Calculations on a vacuum-separated ZrO2 (010) slab containing 6 cation planes and constructed from the non-centrosymmetric orthorhombic structure (space group Pca2_1) (polar axis: c, adsorbed HCl: 2 per face, cell area: 27 Å²) with r2SCAN+rVV10 (remark: not checked against measurements) yield a spacing between cation layers 1 and 2 (counted from the surface, mean of both faces) of 2.312 Å, a spacing between cation layers 2 and 3 (counted from the surface, mean of both faces) of 2.706 Å and a spacing between cation layers 3 and 4 (counted from the surface, mean of both faces) of 2.347 Å.